rev-vdW-DF2 run on ZnSiN2 [P-6m2], at 6 GPa finished: computed energy band gap = 0.00 eV
HSE06 hybrid DFT run on brookite titanium(IV) oxide, [010]–[001] shear strain: +3.6% finished: computed energy band gap = 3.84 eV [experiment: unstrained TiO2 (brookite, Pbca): band gap = 3.2 eV (direct)]
GGA-PBEsol run on KAsCO [R3m] (remark: doubtful: the cell is unstable against strain in DFT) finished: elastic tensor component C11 = 6.59 GPa, elastic tensor component C12 = 9.09 GPa, elastic tensor component C13 = 5.16 GPa, elastic tensor component C33 = 10.76 GPa, elastic tensor component C44 = -16.19 GPa
optB86b-vdW run on Ti5Nb2NiSi8 [Pm] (remark: doubtful: it includes the strain energy of another functional's geometry) finished: heat of formation = -0.61 eV/atom
PBE+D3(BJ) run on WS2 (tungsten(IV) sulfide) [P63/mmc], +1.5% uniaxial deformation along [1-100] finished: mean transverse strain ε_trans = -0.245 %
DFT-LDA run on Al2 B1 In1 P4 [P3m1] finished: heat of formation = -0.22 eV/atom
GGA-PBEsol run on Ba1 O6 Sr1 Zr2 [Amm2], biaxially strained by -0.5% in the (001) plane finished: electron effective mass = 0.50 mₑ
GGA-PBE run on VSnS4, sheet, +2% uniaxial strain in its plane, at right angles to a shortest lattice vector, other dimensions held finished: N(E) within ~0.2 eV of E_F = 0.429 states/eV per atom, spin polarization ratio near the Fermi energy = 61.28 %, maximum site-projected spin moment = 0.726 Bohr magnetons
rSCAN run on As1 Ni1 Se1 [P213], under an applied pressure of 16 GPa finished: N(E) within ~0.4 eV of E_F = 0.426 states/eV per atom
GGA-PBE run on Pb1 Sn1 Te2 [P4/mmm] finished: elastic tensor component C44 = 15.44 GPa, Poisson's ratio (Hill) = 0.231, longitudinal sound speed in the polycrystalline material = 3.243 km s⁻¹, transverse wave speed c_T in a polycrystalline solid = 1.919 km s⁻¹, θ_D^el = 195.4 K [experiment: Pb0.50Sn0.50Te (alloy, NaCl structure, Fm-3m): Debye temperature = 181.7 K (from elastic constants, from room-temperature elastic constants)]
MACE-MPA-0 (machine-learned potential) run on Co5 Rh2 Ru2 Ta3 [Pmm2], biaxially strained by -3% in the (001) plane finished: V/N = 13.0 A^3/atom
EAM (force field) run on ordered W0.375Mo0.625 [Cmm2] finished: Hill shear modulus = 136.5 GPa, Hill-averaged Young's modulus = 353.0 GPa, Poisson's ratio (Hill) = 0.293, longitudinal sound speed in the polycrystalline material = 5.858 km s⁻¹, transverse wave speed c_T in a polycrystalline solid = 3.170 km s⁻¹, θ_D^el = 420.1 K